Calculated properties

| Compound | Symmetry | System | Theory | Remark | Result |
|---|---|---|---|---|---|
| orthorhombic barium hexafluorozirconate | Cmme | - | PBEsol | without LO-TO splitting | highest zone-center phonon frequency 549 cm-1 |
| ZrSeTe | C2/m | +0.8% uniaxial strain along [100] | BEEF-vdW | - | density of states within about 0.2 eV of the Fermi level 0.142 states/eV per atom |